DFT results

orthorhombic NaO4RhZr (space group No. 74), vacancy on the O sublattice, site multiplicity 8, Wyckoff letter h, frac. coords 0 0.05 0.25 / r²SCAN with HSE06 band edges (remark: further charges may be stable) / emission linewidth at 300 K for hole capture by the -1 charge state 0.55 eV
tetragonal Ba3S5Ti (space group No. 140), vacancy on the Ba sublattice, site multiplicity 8, Wyckoff letter h, frac. coords 0.16 0.66 0 / r²SCAN+rVV10 with HSE06 band edges (remark: further charges may be stable) / 300 K emission peak width (FWHM) for capture of a CBM electron by the -1 charge state 0.31 eV
tetragonal AgIn2SbTe2 (space group No. 119), (1 1 6) surface, terminated by AgIn2SbTe2 over AgIn2SbTe2, from the bulk band edges / r²SCAN+rVV10 / E_vac − E_CBM 4.80 eV
orthorhombic AlP3Sr3 (space group No. 64), vacancy on the Al sublattice, at the allowed chemical potentials that minimize its formation energy / r²SCAN+rVV10 with HSE06 band edges (remark: further charges may be stable) / formation energy for EF in the middle of the band gap 1.93 eV
orthorhombic MgPtSe2 (space group No. 71) / r²SCAN+rVV10 / calculated single-layer band gap 0.00 eV
tetragonal zinc bromide (space group No. 142), Se on the Br site, 32g (0.01, -0.0, 0.88), in the defect's most favourable growth limit / r²SCAN+rVV10 with HSE06 band edges / formation energy for EF in the middle of the band gap 1.45 eV
triclinic CrH16C8O2Br2 (space group No. 2), (0 1 0) surface, terminated by half a plane of H over half a plane of H and HC / r²SCAN+rVV10 / mean tensile surface stress (τ11 + τ22)/2 0.1 N/m
Cu2Cd0.25Zn0.75GeS4 (space group No. 31), substitutionally disordered alloy / r2SCAN / E_f -0.55 eV atom⁻¹
monoclinic SbSe2 (space group No. 12), O on the Se site, Wyckoff 4i, x = 0.35, y = 0, z = 0.4, growth conditions giving the defect its lowest formation energy / r²SCAN+rVV10 with HSE06 band edges / formation energy for EF in the middle of the band gap 0.73 eV
VO(PO4) (space group P4/n), (001) surface, ending in O over 4 O / r²SCAN+rVV10 / calculated electronic band gap of the surface 1.84 eV
orthorhombic Ba2Ca3Mg2 (space group No. 65), (0 1 0) surface, terminated by Ba over Mg / r2SCAN / E_surf 0.24 J/m^2
rhombohedral Mn3PS8 (space group No. 166) / HSE06 / calculated single-layer band gap 0.27 eV
rhombohedral Au3Rb3Sb2 (space group No. 166), (0001) surface, terminated by half a plane of Rb over Sb / r²SCAN+rVV10 / shift of the outer Rb atoms toward the vacuum, relative to the slab midplane -0.85 Å
4H-SiC (space group P63mc), Si on C's site next to vanadium (V, which isn't a vacancy) on Si's site / HSE06 / transition level ε(+3/+2) measured from the VBM 0.17 eV / transition level ε(+3/+2) measured down from the CBM 2.97 eV / transition level ε(+2/+1) measured from the VBM 0.72 eV / transition level ε(+2/+1) measured down from the CBM 2.42 eV / transition level ε(+1/0) measured from the VBM 1.36 eV / transition level ε(+1/0) measured down from the CBM 1.78 eV
monoclinic BaO10Sc2Si3 (space group No. 11), Si antisite on the Sc site / r²SCAN with HSE06 band edges (remark: further charges may be stable) / transition level ε(+1/−1) measured from the VBM 4.72 eV / transition level ε(+1/−1) measured down from the CBM 2.12 eV
orthorhombic CuKS3Zr (space group No. 63), vacancy on the Cu sublattice / r²SCAN with HSE06 band edges / transition level ε(0/−1) measured from the VBM 0.01 eV / transition level ε(0/−1) measured down from the CBM 1.48 eV
trigonal AlGaSTe (space group No. 156) / r²SCAN+rVV10 / calculated single-layer band gap 1.39 eV / calculated smallest direct gap of the isolated layer 1.49 eV / calculated monolayer bandgap with SOC 1.11 eV
tetragonal B4CeOs4 (space group No. 86), (1 0 0) surface, terminated by B over B and Os / r2SCAN / E_surf 2.66 J/m^2
orthorhombic CaGeMg (space group No. 62), interstitial Mg / HSE06 (remark: further charges may be stable) / transition level ε(+2/+1) measured from the VBM 0.24 eV / transition level ε(+2/+1) measured down from the CBM 0.05 eV / transition level ε(+1/0) measured from the VBM 0.28 eV / transition level ε(+1/0) measured down from the CBM 0.01 eV
CuAu-ordered AlGaN2, Si on the Al site / r²SCAN with HSE06 band edges / transition level ε(+1/0) measured from the VBM 4.12 eV / transition level ε(+1/0) measured down from the CBM 0.05 eV
tetragonal Al2BLaRu2 (space group No. 123), (0 0 1) surface, terminated by half a plane of La over Al / r2SCAN / shift of the outer La atoms toward the vacuum, relative to the slab midplane -0.32 Å
antiperovskite CMgNi3, neutral vacancy on the Ni sublattice, Ni-rich limit / r2SCAN / formation enthalpy 0.73 eV
stephanite (Ag5S4Sb), Sn on the Sb site / r²SCAN with HSE06 band edges (remark: further charges may be stable) / transition level ε(+1/−1) measured from the VBM 0.10 eV / transition level ε(+1/−1) measured down from the CBM 1.46 eV
wolframite-type gallium tantalate, N on the O site, on the 4g position, fractional coordinates 0.27, 0.39, 0.42 / r²SCAN with HSE06 band edges / unpaired electron count at charge +3 2 / unpaired electron count at charge +2 1 / unpaired electron count at charge +1 0.00 / unpaired electron count at charge 0 1 / unpaired electron count at charge -1 0.00